First-principles data

Task: estimate the B3LYP-D4/C-PCM result for hydrolytic Si–O bond scission in water for the SiH2(OSiH3)–OSiH3 cluster model of hydrogen silsesquioxane (HSQ) (3 further explicit waters, in pure water, associative path) (remark: this method missed its lab check).
Answer: ΔG at 25 °C from the lower to the upper of the two points defining the ωB97M-V barrier 84.8 kJ mol⁻¹

Task: estimate the ωB97M-V/SMD//B3LYP-D4 result for the breaking of the Ta-O bond in a cluster model of Ta2O5, TaO(OH)2-OTaO(OH)2, on reaction with HF in the aqueous phase (3 further explicit waters, etchant at 1 mol/L, a path on which the metal first binds the new group) (remark: this method missed its lab check; includes the metal's uptake of water; the metal may hold too few waters; forms with a further bridge, which can be much lower, were left out).
Answer: electronic energy of the exit-channel complex relative to the separated-reactant asymptote -148.5 kJ mol⁻¹

Task: estimate the HSE06 on r2SCAN geometries result for a Ga atom (bonded to 4 O; 2.86 Å from the defect) at an O vacancy holding two H (charge +2; as one H on metal and a hydroxyl; the missing O was bonded to 2 Ga and 2 Zn; nearest metals Ga at 1.8 Å, Zn at 2.6 Å, Zn at 2.9 Å, Ga at 3.0 Å and Zn at 3.1 Å) in amorphous oxide of Ga and Zn in the atomic ratio 1:1 (remark: such values missed their lab check; a learned potential made the glass).
Answer: quadrupole interaction constant C_Q of the ⁷¹Ga nucleus -17.8 MHz

Q: What does ωB97X-D3(BJ) give for the addition reaction MoO2Cl2 + CH3OH → MoO(CH3O)(OH)Cl2 in the gas phase?
A: The Mo Hirshfeld charge (product) is 0.91 e.

Task: estimate the RPBE ΔSCF on r2SCAN+rVV10 geometries result for a surface Co atom (bonded to 9 Co, and to F and Mo of the adsorbate; level with the adsorbate-free surface's top heavy atom) beside reacted MoF6 (split into F5Mo (on Co) and F (on Co)) on bare Co(0001) (coverage 1.19 per nm²) (remark: its lab check passed, but had no case like this; other products may be lower; about the mean of a spin-split line).
Answer: Co 2p3/2 relative binding energy (substrate line set to zero) -0.11 eV

Task: estimate the ωB97M-V//ωB97X-D3(BJ) result for the gas-phase bond fission of CH2SiH3 yielding SiH3CH + H (parent molecule: silylmethyl radical) (remark: not checked against measurements).
Answer: BDE(0 K) 4.38 eV

Task: estimate the PBE0-D3(BJ)//ωB97X-D3(BJ) result for the gas-phase dissociative electron attachment e⁻ + Ca(allyl)2 → Ca(allyl) + allyl⁻ (remark: not checked against measurements).
Answer: Eth (thermochemical, 0 K) 2.04 eV

Task: estimate the scalar-relativistic CCSD(T) result for an isolated pair of neutral Fe and Rb atoms (lowest electronic state found, relative to the separate atoms) (remark: not checked against measurements; less sure, as one determinant describes the pair poorly).
Answer: pair interaction energy at an interatomic distance of 1.5 Å 13.21 eV and pair interaction energy at an interatomic distance of 1.6 Å 9.052 eV

Q: What does RPBE//rev-vdW-DF2 give for CH3NCH2 adsorbed on the Mo(110) surface (remark: the same calculation in rev-vdW-DF2 missed its lab check on binding energies)?
A: The ΔG of adsorption at 200 °C and a pressure of 10 Pa, harmonic adsorbate model is -0.29 eV, the ΔG of adsorption at 300 °C and a pressure of 10 Pa, harmonic adsorbate model is -0.02 eV and the ΔG of adsorption at 400 °C and a pressure of 10 Pa, harmonic adsorbate model is 0.25 eV.

Q: What does RPBE//rev-vdW-DF2 give for the reaction Ni(acac)* + O* → Ni* + CH3C(O)2CHC(CH3)O* on Ni(111) (acac: acetylacetonate) (remark: only an estimate, as no saddle converged)?
A: The activation barrier from reactants adsorbed at infinite separation is 2.62 eV.

Task: estimate the DFT-PBEsol result for the jump of one host Si atom into a neighboring Si vacancy in Ru2Si (Pnma) (3.47 Å jump with fractional vector -0.5, 0, -0.3) (remark: not checked against measurements).
Answer: forward hop barrier 3.31 eV

Task: estimate the transition-state theory on optB88-vdW//r2SCAN+rVV10 result for (benzene)(1,3-cyclohexadiene)ruthenium adsorbed on a full inhibitor layer of aniline (bound by aniline → C6H6N* + ½ H2; 4.5 per nm²), less one molecule per cell, on bare (100) face of TiN (1.78 nm² cell) (remark: not checked against measurements; its electronic state is in doubt; with estimated vibrations).
Answer: Arrhenius activation energy Ea,des for desorption of the intact molecule, T = 250 °C 0.75 eV, log10 of the rate constant for non-dissociative desorption in s⁻¹ at 150 °C 9.0, log10 of the rate constant for non-dissociative desorption in s⁻¹ at 250 °C 10.7 and log10 of the rate constant for non-dissociative desorption in s⁻¹ at 350 °C 11.9

Q: What does r2SCAN+rVV10 on rescaled r2SCAN geometries give for the V_Al–Ar complex in copper dialuminide (I4/mcm, no. 140) (Ar next to 11 Al and 4 Cu) (remark: not checked against measurements; the small cell strains the interstitial, raising its energy)?
A: The Eb of interstitial Ar to the vacancy (no ZPE, Eb > 0 for attraction) is 2.66 eV and the Eb(Ar–vacancy) for interstitial Ar (positive = bound, incl. r²SCAN ZPE) is 2.65 eV.

Task: estimate the HSE06 ΔSCF result for a Si atom (bonded to 3 O at 1.64 to 1.72 Å and 1 Al at 2.58 Å; 1.3 Å from the defect's centre; 0.2 Å into the amorphous SiO2 from the interface) at an O vacancy (charge 0; 0.5 Å into the amorphous SiO2 from the interface) in a stack of amorphous Al2O3 on amorphous SiO2 (remark: atoms' shifts narrowly missed their lab check; one small model of the interface; the frozen core made Si's shifts 12% too large in test molecules).
Answer: Si 2p CLS vs. mean BE inside defect-free a-SiO2 -0.85 eV

Task: estimate the HSE06 + transition-state theory with a kT/h prefactor result for a Ga dangling bond (backed by three N) near the interface of Al2O3 on Al0.25Ga0.75N(0001) (0.9 Å into the Al0.25Ga0.75N from interface 1, the Ga face, (0001), of Al0.25Ga0.75N against Al2O3, total charge 0, reaction: Ga• + H2O → Ga-OH + H) (remark: one path at one site in one model; the released atom ends up bonded, not free; not checked against measurements).
Answer: log10(k_rev/s⁻¹) with zero-point energy correction at 125 °C 7.5 and log10(k_rev/s⁻¹) with zero-point energy correction at 400 °C 9.9

Task: estimate the RPBE result for oxygen vacancy near the Si4O5N2/Si(001) interface (4.7 Å into the amorphous Si4O5N2 from interface 1, total charge 0, reaction: among the atoms of Si-Si + H2O, a step that breaks O-H and forms Si-H) (remark: one path at one site in one model; may include a change elsewhere in the stack; not checked against measurements).
Answer: energy of the final state relative to the initial state -2.78 eV

Task: estimate the r2SCAN+rVV10 result for a slab model of the orthorhombic Pca21 ZrO2 (101) surface (free-standing, 8 cation layers) (polar axis c, with 1 × (O replaced by 2 Cl) on each face per 37 Å² cell, faces named by its polarization as cut) (remark: not checked against measurements; the film left that phase as it relaxed, and what it became depends on the search).
Answer: mean bond length of Cl bound to 1 cation (at the polarization's negative face) 2.38 Å, mean Bader charge of Cl bound to 1 cation (at the polarization's negative face) -0.64 e, ⟨dM–Cl⟩ for μ_2-Cl at the negative polar surface 2.71 Å, mean net atomic charge from Bader analysis for chlorine bonded to 2 cations on the face at the negative end of the polarisation -0.70 e, ⟨dM–O⟩ for μ_3-O at the negative polar surface 2.10 Å and mean net atomic charge from Bader analysis for oxygen bonded to 3 cations on the face at the negative end of the polarisation -1.30 e

Q: What does PBE0-D3(BJ)/SMD//B3LYP-D4 give for Ge–Si bond cleavage in GeHF2-SiH3 (a cluster model of SiGe) by OH⁻ in aqueous solution (3 further explicit waters, etchant at 1 mol/L, associative path) (remark: this method missed its lab check; the change with temperature is unreliable; rough, as its top isn't a saddle; ωB97M-V's barriers for Ge and SiGe are far above those from measured etch rates)?
A: The common logarithm of the transition-state theory (TST) rate per bond per second in 1 molar etchant at 80 °C is -5.7.

Q: What does CCSD(T)//PBE0-D3(BJ) give for the gas-phase reaction Sb(NEt2)3 → SbH(NEt2)2 + EtN=CHMe (remark: not checked against measurements)?
A: The reaction enthalpy change, ΔH_rxn (298 K) is 89.2 kJ mol⁻¹.

Task: estimate the DD-RSH-CAM result for a Sb atom occupying a Se lattice site in wurtzite cadmium selenide (P63mc, no. 186) (remark: spin-orbit coupling matters here, and is left out; this method missed its lab check).
Answer: (+3/0) charge transition level above the VBM 0.59 eV, (+3/0) charge transition level below the CBM 1.52 eV, acceptor ionization energy (0/-1) 1.20 eV and (0/-1) charge transition level below the CBM 0.91 eV

Q: What does ωB97M-V//ωB97X-D3(BJ) give for the gas-phase dissociation PH2(OSiMe3)⁺ → PH2 + OSiMe3⁺ (rearranged) (remark: not checked against measurements)?
A: The dissociation energy (T = 0 K) is 1.58 eV.

Task: estimate the r2SCAN+rVV10//rev-vdW-DF2 result for CCCCC(ads) → CCCC(ads) + C(ads) on Ru(10-15) (remark: the same calculation in rev-vdW-DF2 missed its lab check).
Answer: transition-state energy relative to the adsorbed reactant 1.09 eV

Q: What does r2SCAN+rVV10 give for a surface Ru atom (bonded to 6 Al and 4 Ru, and to C and Si of the adsorbate; 0.3 Å above the adsorbate-free surface's top heavy atom) beside reacted SiMe3F (split into C2H6FSi (on Ru) and CH3 (on Ru)) on bare RuAl(110) (coverage 1.00 per nm²) (remark: other products may be lower)?
A: The minimum Ru–Al bond length is 2.59 Å, the longest Ru-Al bond distance is 2.83 Å, the shortest Ru-Ru bond distance is 2.85 Å, the longest Ru–Ru bond length is 3.20 Å, the length of the Ru-C bond to the adsorbed species is 2.22 Å and the length of the Ru-Si bond to the adsorbed species is 2.42 Å.

Q: What does DFT (LDA) give for yttrium-doped wurtzite Ga0.75Sc0.25N (4.17% of cation sites) (stress-free, one quasi-random Ga34Sc12Y2N48 cell) (remark: not checked against measurements)?
A: The piezoelectrically stiffened longitudinal sound velocity along the c axis is 7.04 km/s.